First-principles data

We ran PBEsol on HSE06 geometries on a regular Si-Si bond with added 2 H (charge 0; 1.2 Å into the amorphous SiO2 from the interface; nearest its centre are Si at 1.2 Å, H at 1.3 Å and O at 1.5 Å) in a stack of SiO2 on Si(001) (remark: atoms' shifts narrowly missed their lab check; one small model of the interface) and found that its initial-state Si 2p BE with the defect minus that without it, for one atom 3.2 Å from the defect center is 0.03 eV, its initial-state O 1s BE with the defect minus that without it, for one atom 3.2 Å from the defect center is -0.01 eV, its initial-state Si 2p BE with the defect minus that without it, for one atom 3.5 Å from the defect center is -0.03 eV, its initial-state O 1s BE with the defect minus that without it, for one atom 3.5 Å from the defect center is -0.15 eV, its initial-state Si 2p BE with the defect minus that without it, for one atom 3.7 Å from the defect center is 0.08 eV and its initial-state O 1s BE with the defect minus that without it, for one atom 3.7 Å from the defect center is 0.11 eV.

When one impact of a neutral 25 eV Ar atom on bare non-crystalline InGaZnO4 (perpendicular impact, aimed 0.86 Å laterally from an O atom 2.0 Å beneath the top and 1.02 Å from a Zn atom 2.0 Å beneath the top, 0 K slab, at the instant of greatest force on the projectile) is calculated with r²SCAN (remark: not checked against measurements; one trajectory, not a mean; a learned potential made the glass), the E_pot − E_pot(slab at rest, projectile at ∞) is 14.25 eV.

We ran r²SCAN+rVV10 on a shorted capacitor of tetragonal (P42/nmc) Hf0.5Zr0.5O2 (100) between Ta-ended TaN(111) electrodes (8 cation planes thick, ordered alloy, clamped to the polar phase's lattice, pseudocubic indices, fourfold axis in the plane along the polar phase's long axis, rock-salt TaN strained to fit the film, abrupt single-domain model, at the narrower of its two interfaces) (remark: not checked against measurements; some inner layers became distorted; an electrode reconstructed; the film reconstructed here) and found that its areal density of Hf(film)–N(electrode) contacts is 1.3 per nm², its shortest distance from a film hafnium atom to an electrode nitrogen atom is 2.25 Å, its average contact length d_avg from hafnium in the film to nitrogen in the electrode is 2.25 Å, its areal density of Zr(film)–Ta(electrode) contacts is 16.4 per nm², its shortest distance from a film zirconium atom to an electrode tantalum atom is 2.76 Å and its average contact length d_avg from zirconium in the film to tantalum in the electrode is 3.54 Å.

When the tetragonal (P42/nmc) phase of Hf0.5Zr0.5O2 doped with Zn on 3.12% of cation sites, with 1.56% of the O sites vacant for charge compensation (in-plane lattice fixed to the polar phase's (111) plane at +2% biaxial strain, most stable orientation of this phase, one Zr16Hf15ZnO63 special quasirandom structure) is calculated with HSE06 on r²SCAN+rVV10 geometries (remark: not checked against measurements; the tetragonal cell is distorted, and is tetragonal only on average), the calculated energy band gap (counting any defect levels) is 5.70 eV.

We ran r²SCAN on an In atom (bonded to 6 O; 2.71 Å from the defect) at interstitial H (charge -1; as a hydroxyl; nearest metals Zn at 2.4 Å, Zn at 2.6 Å, In at 2.7 Å, In at 2.8 Å and In at 2.8 Å) in amorphous indium zinc oxide with an atomic In:Zn ratio of 2:1 (remark: such values missed their lab check, which had only other elements; a learned potential made the glass; it may ionize in a larger cell; metals trap two of the electrons, and in HSE06 such forms are almost never as stable as charge +1) and found that its C_Q (e²qQ/h) of ¹¹⁵In is 167 MHz and its quadrupolar asymmetry is 0.74.

We ran HSE06 ΔSCF on r²SCAN geometries on the H_i–Sc_Hf center in ordered Hf0.5Zr0.5O2 (No. 7) (polar orthorhombic phase, Hf and Zr in alternate (001) planes, charge 0, atom: Sc with 7 O at 2.10 to 2.27 Å and 1 H at 2.37 Å, part of the defect) (remark: such values missed their lab check, which had only other elements) and found that its Sc 2p XPS chemical shift vs. Sc on the Hf site (q = -1) is 0.19 eV.

We ran harmonic transition-state theory on optB88-vdW//rev-vdW-DF2 on the surface reaction CH2CHCCCHCHC_ads → CHCHCCCHCHC_ads + H_ads on single-crystal Ir(100) (remark: the same calculation in rev-vdW-DF2 missed its lab check on barriers) and found that its log₁₀ of the forward rate constant k_f (s⁻¹) at 200 °C is 9.9, its log₁₀ of the forward rate constant k_f (s⁻¹) at 300 °C is 10.5, its log₁₀ of the forward rate constant k_f (s⁻¹) at 400 °C is 10.9 and its log10 of the reverse rate coefficient in s⁻¹ per surface site at 300 °C, for unit coverages of the reacting species is 7.4.

When the point defect Ni_Ge in tetragonal GeO2 (charge -2, spin 1, about D2h symmetry, nucleus: Ni with 6 O at 1.99 to 2.01 Å, part of the defect and with the most spin) is calculated with HSE06 (remark: transition-metal guests' couplings missed their lab check; much of the isotropic part may be the PAW potential's error; the orbital term is left out, and may be large), the smallest-magnitude principal value of the ⁶¹Ni hyperfine tensor is 66.4 MHz, the ⁶¹Ni A-tensor principal value (middle by magnitude) is 73.3 MHz, the ⁶¹Ni principal hyperfine coupling constant (largest in magnitude) is 78.4 MHz and the core spin-polarization part of the ⁶¹Ni Fermi contact interaction is 85.9 MHz.

We ran PBEsol ΔSCF on HSE06 geometries on a Zn atom (bonded to 4 O at 1.96 to 2.08 Å; 2.0 Å from the defect's centre; 0.1 Å into the amorphous In3GaZn2O8 from the interface) at an O vacancy (charge +2; 0.4 Å into the amorphous HfO2 from the interface) in a stack of amorphous In3GaZn2O8 capped with amorphous HfO2 (remark: atoms' shifts narrowly missed their lab check; one small model of the interface; includes a wider rearrangement of the stack; atoms move off their sites) and found that its zinc 2p binding energy minus its average over the interior of the amorphous In3GaZn2O8 lacking the defect is 0.62 eV, its ΔE_init(Zn 2p) relative to the mean binding energy inside defect-free a-In3GaZn2O8 is 0.78 eV and its final-state relaxation component of the zinc 2p photoemission shift from the average line inside the amorphous In3GaZn2O8 before the defect is introduced is -0.16 eV.

We ran HISS on a near-interface V_O–H defect in the o-Hf0.5Zr0.5O2(100)/a-Al2O3 stack (in the amorphous Al2O3, 0.0 Å away from interface 1) (remark: one site in one model; a lower structure may be missing; the passivant doesn't stay bonded at the defect; its depth differs with its charge; not checked against measurements) and found that its H binding energy at fixed charge state q = +2 (free-atom reference, positive = bound) is 1.20 eV, its binding energy (positive if bound) relative to a free H atom (Fermi level at the VBM of orthorhombic Hf0.5Zr0.5O2) is 6.47 eV and its binding energy (positive if bound) relative to a free H atom (Fermi level at mid-gap of orthorhombic Hf0.5Zr0.5O2) is 3.25 eV.

We ran r²SCAN ΔSCF on the V_Cu–Mg_Cu center in cuprite (Cu2O) (charge 0, atom: O with 3 Cu at 1.86 Å and 1 Mg at 2.00 Å, 1.6 Å from the defect) (remark: such values missed their lab check) and found that its change in oxygen 1s binding energy from its perfect-crystal value is -0.39 eV, its initial-state contribution to the O 1s core-level shift relative to the perfect crystal is -0.48 eV and its final-state contribution to the O 1s core-level shift relative to the perfect crystal is 0.09 eV.

We ran r²SCAN+rVV10 on N_1 on monolayer MoSe2 (remark: not checked against measurements; one such structure, met by chance) and found that its atomic adsorption energy with respect to the isolated atom, once incorporated into or reconstructing the surface is -2.747 eV.

When the point defect Ga_P in zincblende InP (charge +3, spin 1/2, about Cs symmetry, nucleus: Ga with 1 P at 2.67 Å and 3 In at 2.78 to 3.02 Å, part of the defect and with the most spin) is calculated with PBEsol on HSE06 geometries (remark: this charge is never the stable one; the isotropic part lacks core polarization), the isotropic hf interaction constant a of ⁶⁹Ga is -118 MHz and the b(⁶⁹Ga) (axial hf term, A∥ = a + 2b) is 70.4 MHz.

When the gas-phase protolysis Zr(OH)F3 + H2O → Zr(OH)2F2 + HF is calculated with PBE0-D3(BJ)//ωB97X-D3(BJ) (remark: the same calculation in ωB97M-V missed its lab check on activation energies; the saddle lies below the separated products), the H(TS) − H(separated reactants) at 298 K on the singlet (S = 0) surface is 7.8 kJ/mol.

We ran DD-r²SCAN on the K_i–C_O center in α-quartz SiO2 (No. 154) (most stable configuration of each charge state) (remark: not checked against measurements) and found that its (+1/0) defect level above the top of the valence band is 5.49 eV.

When the Ga_Sn–Ga_Sn center in rutile SnO2 (most stable configuration of each charge state) is calculated with DD-r²SCAN (remark: not checked against measurements), the relaxation volume at charge -1, Fermi level at the top of the valence band is -7.2 Å³ and the relaxation volume in charge state -1 with the Fermi level at the conduction band minimum is -15.8 Å³.